Computed values

r2SCAN predicts that BeSe (beryllium selenide) in F-43m, cubic (under [110] uniaxial tensile stress) has an interatomic distance of the most elongated Be-Se neighbor pair at 12.5% strain in tension of 2.370 Å, an interatomic distance of the most elongated Be-Se neighbor pair at 15% strain in tension of 2.400 Å, an interatomic distance of the most elongated Be-Se neighbor pair at 17.5% strain in tension of 2.432 Å, an interatomic distance of the most elongated Be-Se neighbor pair at 20% strain in tension of 2.466 Å, an interatomic distance of the most elongated Be-Se neighbor pair at 22.5% strain in tension of 2.500 Å and an interatomic distance of the most elongated Be-Se neighbor pair at 25% strain in tension of 2.536 Å.
r2SCAN ΔSCF on r2SCAN+rVV10 geometries predicts that an I atom (bonded to C, and to 3 Cu of the surface) of intact adsorbed CF3I on clean Cu(111) (surface coverage 1.14 nm⁻²) (remark: not checked against measurements) has an I 3d5/2 binding energy shift relative to I bonded to C in gas-phase CF₃I (work function of the adsorbate-free surface added) of -2.59 eV, an I 3d5/2 BE shift, initial-state part (adsorbate-free surface WF added, reference: I bonded to C in gas-phase CF₃I) of 1.12 eV and an I 3d5/2 BE shift due to final-state effects, referenced to I bound to C in CF₃I vapor (WF of the adsorbate-free surface added to the BE) of -3.71 eV.
PBEsol ΔSCF on r2SCAN geometries gives a nearest-neighbor C_{N}–N_{O} pair in sinoite (disilicon dinitride oxide) (charge +2, atom: Si with 3 N at 1.65 to 1.76 Å and 1 C at 1.80 Å, 1.8 Å from the defect) (remark: such values missed their lab check; the frozen core may make Si's shifts 10 to 20% too large; less sure, as charge may have moved towards the hole) a Si 2p core-level shift relative to the perfect crystal of 0.98 eV.
r2SCAN+rVV10 gives Ru(C5H4C2H5)2 adsorbed on a bare Rh(111) slab (molecular adsorbate, areal density 1.01 nm⁻²) (remark: this method missed its lab check; partly dissociated, with a bond stretched by over 18%) a ΔE_ads (negative means binding) of -2.82 eV.
B3LYP-D4/C-PCM predicts that the first transition state for breaking the Si-N bond between Si(NHSiH₃)(NH₂)₂ and NHSiH₃ (SiN cluster model) by H₃PO₄ together with H₃O⁺ in aqueous solution (3 further explicit waters, etchant at 1 mol/L, its parts already together, associative path; at this point: Si-O forms) has a Si–N(leaving group) distance of 1.686 Å, an imaginary frequency (absolute value) of 81 1/cm, a forming Si–O bond distance of 2.368 Å and an attack angle relative to the bond to the leaving group of 78 deg.
r2SCAN predicts that a free-standing (001) nanofilm (thickness 1.11 nm) of NiSi (nickel monosilicide) in Pnma, orthorhombic (16 atomic planes, both surfaces ending in Si 0.59 Å above the adjacent Ni plane as cut, ordered O overlayer adsorbed on the upper surface at a coverage of 5.9 atoms nm⁻²) has a Fermi-level DOS normalized per conductor atom of 0.314 states/(eV atom).
DD-PBE0 on HSE06 geometries predicts that Ge on C's site next to O on C's site in C in Fd-3m (charge -1, spin 1/2, about C1 symmetry, nucleus: Ge with 1 O at 1.71 Å and 4 C at 1.81 to 2.24 Å, part of the defect, 2.57 Å from the atom with the most spin) has an e²qQ/h of ⁷³Ge of -38.5 MHz and a Voronoi spin population of the atom of 0.004 electrons.
HSE06 predicts that a nearest-neighbor Ba_{Hf}–F_{O} pair in monoclinic hafnium oxide in P2₁/c, monoclinic (on O bonded to 3 Hf at 2.08 Å on average, magnetization 1 μB per cell at charge +2 and 0 μB per cell at charge +1) (remark: from an extrapolated curve; such values missed their lab check) has an E(q = +2, Req of q = +1) − E(q = +2, Req of q = +2) of 1.08 eV and a SHR in charge state +2, from the geometry of charge state +1 of 36.